Simulation summary

With r2SCAN ΔSCF on r2SCAN+rVV10 geometries, we obtain for a surface Ti atom (bonded to 5 O, and to S of the adsorbate; 1.6 Å below the adsorbate-free surface's top heavy atom) beside intact adsorbed EtSH on hydroxylated anatase TiO2(001), with 4.7 terminal OH per nm² (coverage 0.78 per nm²) (remark: its lab check passed, but had no case like this; the real surface's full reconstruction is left out; less sure for a transition metal in a compound) a XPS chemical shift of Ti 2p3/2 from the substrate component of -0.21 eV, an initial-state component of the Ti 2p3/2 binding energy shift with respect to the substrate line of -0.26 eV and a final-state (screening) contribution to the Ti 2p3/2 binding energy shift from the substrate line of 0.05 eV.
Calculations on a surface Ti atom (bonded to 5 N, and to Cl of the adsorbate; 0.1 Å below the adsorbate-free surface's top heavy atom; one of 2 alike) beside the adsorbed product of the step HfCl3* → HfCl2* + Cl* (earlier: HfCl4 dissociates at its bond to Cl) on bare TiN(100) (coverage 0.86 per nm²) with PBEsol ΔSCF on r2SCAN+rVV10 geometries (remark: its lab check passed, but had no case like this; the product may have lower forms) yield a XPS chemical shift of Ti 2p3/2 from the substrate component of 0.04 eV.
Calculations on a surface Ti atom (bonded to H and 8 Si; level with the adsorbate-free surface's top heavy atom) beside reacted GeH4 (split into GeH3 (on Si and Ti) and H (on Si and Ti)) on bare C54-TiSi2(001) (coverage 0.64 per nm²) with PBEsol ΔSCF on r2SCAN+rVV10 geometries (remark: its lab check passed, but had no case like this; the thin slab distorts; the surface is metastable, as it has a lower form; other products may be lower) yield a XPS chemical shift of Ti 2p3/2 from the substrate component of 0.49 eV.
Calculations on a Ti atom (in C6H18N3Ti; bonded to 3 N, and to 3 Ru of the surface) of the adsorbed product of the step Ti(NMe2)4 → Ti(NMe2)3* + NMe2* on clean Ru(0001) (surface concentration Γ = 0.99 nm⁻²) with PBEsol ΔSCF on r2SCAN+rVV10 geometries (remark: not checked against measurements; the product may have lower forms; less sure for a transition metal in a compound) yield a core-level Ti 2p3/2 binding-energy shift (relative to Ti bonded to 4 N in gaseous Ti(NMe2)4, after adding the adsorbate-free surface's work function) of -0.64 eV.
With RPBE ΔSCF on r2SCAN+rVV10 geometries, we obtain for a Ti atom (bonded to 4 O) of gaseous tetrakis(tert-butoxo)titanium (Ti(OtBu)4) (gas phase, single molecule) (remark: less sure for a transition metal in a compound) a Ti 2p3/2 CLS relative to Ti coordinated to 4 Cl in an isolated TiCl4 molecule of -2.75 eV.
Calculations on a Ti atom (in Cl2Ti; bonded to 2 Cl, and to 4 W of the surface) of reacted TiCl4 (split into Cl2Ti (on W) and 2 × Cl (on W)) on clean W(110) (surface concentration Γ = 0.88 nm⁻²) with r2SCAN ΔSCF on r2SCAN+rVV10 geometries (remark: not checked against measurements; other products may be lower; less sure for a transition metal in a compound) yield a work-function-corrected Ti 2p3/2 binding energy shift vs. Ti with 4 bonded Cl neighbours in TiCl4 vapour (Φ of the adsorbate-free surface added) of -5.90 eV, a Ti 2p3/2 BE shift due to initial-state effects, relative to Ti with bonds to 4 Cl in TiCl4 vapor, with the adsorbate-free surface's WF added of -2.25 eV and a Ti 2p3/2 binding-energy shift due to final-state effects, relative to titanium bonded to 4 chlorine atoms in gaseous TiCl4, after adding the work function of the surface without adsorbates of -3.65 eV.
Calculations on a Ti atom (bonded to 4 O, and to O of the surface) of intact adsorbed Ti(OMe)4 on amorphous SiO2 with 4.1 OH per nm² (coverage 0.69 per nm²) with r2SCAN ΔSCF on r2SCAN+rVV10 geometries (remark: not checked against measurements; one small patch, and a learned potential made the glass; the surface is metastable, as it has a lower form; less sure for a transition metal in a compound) yield a core-level Ti 2p3/2 binding-energy shift (relative to Ti bonded to 4 O in gaseous Ti(OMe)4) of 0.65 eV, an initial-state part of the Ti 2p3/2 shift (relative to Ti bonded to 4 O in gaseous Ti(OMe)4) of 1.33 eV and a final-state (screening) part of the Ti 2p3/2 shift (relative to Ti bonded to 4 O in gaseous Ti(OMe)4) of -0.68 eV.
With PBEsol ΔSCF on r2SCAN+rVV10 geometries, we obtain for a Ti atom (bonded to 4 I, and to N of the surface) of intact adsorbed TiI4 on β-Si3N4(0001) termination carrying 6.0 NH2 + 6.0 NH per nm² (surface concentration Γ = 0.67 nm⁻²) (remark: not checked against measurements; a bond of the surface opens; less sure, as electrons probably drifted into a level that the hole pulls down; less sure for a transition metal in a compound) a core-level Ti 2p3/2 binding-energy shift (relative to Ti bonded to 4 I in gaseous titanium tetraiodide) of -3.01 eV.
With RPBE ΔSCF on r2SCAN+rVV10 geometries, we obtain for a Ti atom (bonded to 4 N) of gaseous tetrakis(ethylmethylamido)titanium (Ti(NEtMe)4) (isolated molecule) (remark: less sure for a transition metal in a compound) a Ti 2p3/2 CLS relative to Ti coordinated to 4 Cl in an isolated TiCl4 molecule of -4.32 eV.